Computed values

formula  space group  case  method  remark  result
Nb4InC2O  P-6m2  -  PBEsol+DMFT  -  maximum dynamically screened moment of a d shell in the paramagnetic state 0.104 μB; largest unscreened (instantaneous) d-shell local moment 1.698 μB
Mn₃Fe₅  R-3m  -  PBEsol+DMFT  not the ground state  maximum dynamically screened moment of a d shell in the paramagnetic state 0.643 μB; largest unscreened (instantaneous) d-shell local moment 2.092 μB; mass enhancement factor 1.843
Li3SbNi2O6  C2/m  (010) surface, 8.9 Å film  PBEsol+DMFT  -  maximum dynamically screened moment of a d shell in the paramagnetic state 1.882 μB; largest unscreened (instantaneous) d-shell local moment 1.915 μB
Ti2GeN  P63/mmc  -  PBEsol+DMFT  -  maximum dynamically screened moment of a d shell in the paramagnetic state 0.088 μB; largest unscreened (instantaneous) d-shell local moment 1.560 μB
Fe₆Co₂N  -  (101) slab, about 8 Å thick (on the ordered crystal's own axes), with Mn for the outermost Co  PBEsol+DMFT  -  maximum dynamically screened moment of a d shell in the paramagnetic state 3.841 μB; largest unscreened (instantaneous) d-shell local moment 3.942 μB
LaCu2O4  I41/a  neutral Cu vacancy, 28-atom cell  PBEsol+DMFT  -  maximum dynamically screened moment of a d shell in the paramagnetic state 0.564 μB; largest unscreened (instantaneous) d-shell local moment 0.870 μB
MnCr2TaO8  -  (010) film, about 10 Å thick (on the ordered crystal's own axes), with Se for the outermost O  PBEsol+DMFT  -  maximum dynamically screened moment of a d shell in the paramagnetic state 3.038 μB; largest unscreened (instantaneous) d-shell local moment 3.254 μB
α-FeSO4  Cmcm  neutral O vacancy (2-fold site), 36-atom cell  PBEsol+DMFT  -  maximum dynamically screened moment of a d shell in the paramagnetic state 3.883 μB; largest unscreened (instantaneous) d-shell local moment 3.899 μB
YFeGe₂  R-3m  neutral germanium-on-iron antisite, 32-atom cell  PBEsol+DMFT  not the ground state  maximum dynamically screened moment of a d shell in the paramagnetic state 1.199 μB; largest unscreened (instantaneous) d-shell local moment 2.022 μB
Y6TaNbO14  C2/m  neutral O vacancy (site 2 of 5), 44-atom cell  PBEsol+DMFT  -  maximum dynamically screened moment of a d shell in the paramagnetic state 0.000 μB; largest unscreened (instantaneous) d-shell local moment 1.392 μB
RuRh₂Co  P4/mmm  -  PBEsol+DMFT  -  maximum dynamically screened moment of a d shell in the paramagnetic state 1.002 μB; largest unscreened (instantaneous) d-shell local moment 1.727 μB
Zr3RuFe2  P4/mmm  neutral Zr vacancy (14-fold site), 24-atom cell  PBEsol+DMFT  -  maximum dynamically screened moment of a d shell in the paramagnetic state 0.346 μB; largest unscreened (instantaneous) d-shell local moment 1.738 μB
manganese(II) oxide  P-62m  -  PBEsol+DMFT  -  maximum dynamically screened moment of a d shell in the paramagnetic state 4.817 μB; largest unscreened (instantaneous) d-shell local moment 4.836 μB
Ta₂CrFe₃  R-3m  vanadium on the chromium site, 1 in 4  PBEsol+DMFT  -  maximum dynamically screened moment of a d shell in the paramagnetic state 0.441 μB; largest unscreened (instantaneous) d-shell local moment 1.961 μB
TiPtSe₃Te  Cm  -  PBEsol+DMFT  -  maximum dynamically screened moment of a d shell in the paramagnetic state 0.000 μB; largest unscreened (instantaneous) d-shell local moment 1.516 μB; mass enhancement factor 1.036
MnFe₅Ni₄  P4/mmm  -  PBEsol+DMFT  -  maximum dynamically screened moment of a d shell in the paramagnetic state 2.161 μB; largest unscreened (instantaneous) d-shell local moment 2.775 μB
MnAl5  P-62m  neutral O interstitial, 36-atom cell  PBEsol+DMFT  -  maximum dynamically screened moment of a d shell in the paramagnetic state 1.136 μB; largest unscreened (instantaneous) d-shell local moment 2.341 μB
SrLaNiO4  I4mm  (100) surface, 7.6 Å film  PBEsol+DMFT  -  maximum dynamically screened moment of a d shell in the paramagnetic state 1.161 μB; largest unscreened (instantaneous) d-shell local moment 1.510 μB
Fe₂Co₂Pd  I4/mmm  (101) facet, 10.9 Å film  PBEsol+DMFT  -  maximum dynamically screened moment of a d shell in the paramagnetic state 2.734 μB; largest unscreened (instantaneous) d-shell local moment 2.894 μB
ZrNbSb  Pnma  (100) facet, 14.7 Å film  PBEsol+DMFT  -  maximum dynamically screened moment of a d shell in the paramagnetic state 0.520 μB; largest unscreened (instantaneous) d-shell local moment 1.917 μB; mass enhancement factor 1.160
CoNi  Pnma  (010) facet, 7.9 Å film  PBEsol+DMFT  -  maximum dynamically screened moment of a d shell in the paramagnetic state 1.368 μB; largest unscreened (instantaneous) d-shell local moment 1.790 μB; mass enhancement factor 3.143
K₂NaMnCl₆  I4/m  -  PBEsol+DMFT  -  maximum dynamically screened moment of a d shell in the paramagnetic state 4.052 μB; largest unscreened (instantaneous) d-shell local moment 4.138 μB
NaCrSe2  R3m  -  PBEsol+DMFT  -  maximum dynamically screened moment of a d shell in the paramagnetic state 3.268 μB; largest unscreened (instantaneous) d-shell local moment 3.462 μB
PdGeS  Pca2₁  -  PBEsol+DMFT  -  maximum dynamically screened moment of a d shell in the paramagnetic state 0.000 μB; largest unscreened (instantaneous) d-shell local moment 0.867 μB
CoNiCuAl₃  P4mm  (110) facet, 6.1 Å film  PBEsol+DMFT  -  maximum dynamically screened moment of a d shell in the paramagnetic state 0.377 μB; largest unscreened (instantaneous) d-shell local moment 1.374 μB; mass enhancement factor 1.429
La₂Co₄SiGeN₂  Amm2  -  PBEsol+DMFT  -  maximum dynamically screened moment of a d shell in the paramagnetic state 0.436 μB; largest unscreened (instantaneous) d-shell local moment 1.530 μB; mass enhancement factor 1.656
Sr2ScRuO6  R-3  -  PBEsol+DMFT  not the ground state  maximum dynamically screened moment of a d shell in the paramagnetic state 2.351 μB; largest unscreened (instantaneous) d-shell local moment 2.664 μB
IrCo  P-3m1  (10-11) facet, 8.8 Å film  PBEsol+DMFT  -  maximum dynamically screened moment of a d shell in the paramagnetic state 1.659 μB; largest unscreened (instantaneous) d-shell local moment 1.900 μB; mass enhancement factor 2.870
NbCrS₅  P2₁/m  nanosheet, 2 layers  PBEsol+DMFT  -  maximum dynamically screened moment of a d shell in the paramagnetic state 2.869 μB; largest unscreened (instantaneous) d-shell local moment 3.154 μB
TaFeSi  Pnma  -  PBEsol+DMFT  -  maximum dynamically screened moment of a d shell in the paramagnetic state 0.247 μB; largest unscreened (instantaneous) d-shell local moment 1.700 μB; mass enhancement factor 1.262
Ru5Ni3  P-6m2  Ag substituting for Ru (site 2 of 3), 5% Ag  PBEsol+DMFT  -  maximum dynamically screened moment of a d shell in the paramagnetic state 0.194 μB; largest unscreened (instantaneous) d-shell local moment 1.586 μB
Sc₂IrCo  Fm-3m  (110) facet, 6.7 Å film  PBEsol+DMFT  -  maximum dynamically screened moment of a d shell in the paramagnetic state 0.633 μB; largest unscreened (instantaneous) d-shell local moment 1.501 μB; mass enhancement factor 1.649